| compound | system | method | remark | ⟨d_NN⟩ around H [Å] | H off-center displacement [Å] | avg. NN bond length of the replaced host atom (undoped) [Å] |
|---|---|---|---|---|---|---|
| hydrogen-doped cubic SrTiO3 (space group Pm-3m), 4.17% O-site substitution, 2.1×10²¹ cm⁻³ | periodic array of neutral dopants, at the undoped r2SCAN lattice, site symmetry 4/mmm | r²SCAN | not checked against measurements | 2.015 | 0.00 | 1.953 |